crystal, symmetry, theory, result
monoclinic CsCuTeBr6, "C2, no. 5", r2SCAN+rVV10, electron effective mass along a direction 7° from [10−1] 2.6 mₑ; electron effective mass along a direction 3° from [101] 9.2 mₑ; electron effective mass along the b axis 28 mₑ
orthorhombic La2ScZn, "Imm2, no. 44", DFT (r2SCAN), electron occupation of the 5d subshell per lanthanum atom 2.6; La 5d-band center vs. EF (occupied states) -1.13 eV; electron occupation of the 4f subshell per lanthanum atom 0.1; La 4f-band center vs. EF (occupied states) -0.68 eV; electron occupation of the 3d subshell per scandium atom 1.7; Sc 3d-band center vs. EF (occupied states) -0.86 eV
tetragonal Sr2MgPd4Si3, "P-4m2, no. 115", DFT (r2SCAN), shear modulus μ 31.1 GPa; elastic modulus 84.2 GPa; Poisson's ratio ν 0.35; density ρ 6.15 g/cm³; bulk modulus B 95.0 GPa; universal elastic anisotropy index 0.65
Tl2ReOCl5, I4mm, r2SCAN+rVV10, dNN(Re–O) 1.68 Å; dNN(Re–Cl) 2.38 Å; dNN(Tl–Cl) 3.33 Å
tetragonal CaMg4Rh2, "P4_2/mnm, no. 136", DFT (r2SCAN), main component Vzz of the EFG tensor at Ca 1.69 ×10²¹ V/m²; ηQ(Ca) 0.97; unsigned quadrupole coupling constant (QCC) of Ca 1.67 MHz; highest-frequency Ca NQR line 0.322 MHz; main component Vzz of the EFG tensor at Mg 1.53 ×10²¹ V/m²; ηQ(Mg) 0.33
monoclinic VCoPt3, "C2/c, no. 15", DFT (r2SCAN), unsigned quadrupole coupling constant (QCC) of Co 45.9 MHz; highest-frequency Co NQR line 9.15 MHz
monoclinic CuNi2(PO4)2, "P2_1/c, no. 14", r2SCAN+U, total magnetic moment per atom 0.23 Bohr magnetons per atom
tetragonal BaCaAsF, "P4/nmm, no. 129", r2SCAN+rVV10, energy above the convex hull 70 meV/atom; cohesive energy 4.50 eV atom⁻¹; density ρ 4.29 g/cm³
rhombohedral Sc2AuZn16, "R3m, no. 160", DFT (r2SCAN), distance between nearest zinc atoms 2.47 Å; dNN(Au–Zn) 2.67 Å; dNN(Sc–Zn) 2.96 Å; dNN(Sc–Au) 3.00 Å
monoclinic Cs3ErSc2Te6, "C2/m, no. 12", r2SCAN+rVV10 shifted to the HSE06 gap, long-wavelength refractive index 2.57; clamped-ion dielectric permittivity ε(∞) 6.62; RI at 589 nm 3.00; optical anisotropy Δn in the long-wavelength limit 0.152; optical birefringence at 589 nm 0.373; direct absorption onset at α = 1 μm⁻¹ 2.36 eV
monoclinic Ca2P2Se6, "P2_1/c, no. 14", DFT (r2SCAN), mh* (6° from c*) 1.1 mₑ; effective hole mass along a direction 6° from the a axis 2.4 mₑ; hole eff. mass (b direction) 3.3 mₑ
tetragonal Zr4VNi4P4, "I4/m, no. 87", DFT (r2SCAN), bulk modulus B0 187 GPa
KCuSe3, C2/c, r2SCAN+rVV10, formation energy from the elements -0.52 eV atom⁻¹
Cr3Fe3GeAs2, P-62m, r2SCAN + spin-orbit coupling, magnetic anisotropy energy density -1.27 MJ/m³; magnetic anisotropy ΔE -0.17 meV per magnetic atom; spin magnetisation 0.41 T
CuIn3P2S2, P-4m2, DFT (r2SCAN), band center ε_3p − E_VBM of occupied P states -3.32 eV; electron occupation of the 3p subshell per sulfur atom 4.8; band center ε_3p − E_VBM of occupied S states -3.85 eV
monoclinic MgH2Se2O8, "P2_1/c, no. 14", r2SCAN + spin-orbit coupling, spin-splitting energy ΔE (VB) 0.00 meV; spin-splitting coefficient αVB 0.00 eV Å; spin splitting ΔCB 0.00 meV; CB spin-splitting coefficient α 0.00 eV Å